Calculated properties

Calculations on intergranular diffusion of Fe in fcc Al along the (321)[-111] symmetric tilt CSL boundary (Σ7) with PBEsol (remark: the same calculation in r2SCAN missed its lab check; metastable, as the host can rebuild around the defect) yield an energy difference between the substitutional Fe–vacancy pair on Al sites and the most stable state of Fe there of 0.63 eV.